First-principles data

- tetragonal Y2GaSi2 (yttrium gallium silicide) in P4/mbm: r2SCAN energy of formation -0.7 eV per atom
- orthorhombic MgAg2Zn6 intermetallic in Immm: r2SCAN energy of formation 0.0 eV per atom
- monoclinic TaV5C4 (tantalum vanadium carbide) in C2/m: r2SCAN energy of formation -0.5 eV per atom
- orthorhombic Li3Au3Zn2 intermetallic in Immm: r2SCAN energy of formation -0.5 eV per atom
- Ca2Rh3Zn in R-3m: r2SCAN energy of formation -0.5 eV per atom
- triclinic C20H14Br4N6O6 in P-1: r²SCAN+rVV10 energy of formation -0.2 eV per atom
- monoclinic BaCO3: r2SCAN energy of formation -2.4 eV per atom [observed: BaCO3 (witherite, Pnma): formation enthalpy = -1213 kJ/mol, or -2.5144 eV/atom]
- monoclinic KAuPSeS2 in C2/m: r²SCAN+rVV10 energy of formation -0.6 eV per atom
- orthorhombic Cs2MnAlTe4 (cesium manganese aluminum telluride) in Fddd: r²SCAN+rVV10 energy of formation -0.9 eV per atom
- monoclinic Ca3In2NpN6 (calcium indium neptunium nitride) in C2/m: r2SCAN energy of formation -1.0 eV per atom
- TiMo2Se4S2 in P3m1: r²SCAN+rVV10 energy of formation -0.9 eV per atom
- cubic AuCr2S4 (gold chromium sulfide) in Fd-3m: r2SCAN energy of formation -0.7 eV per atom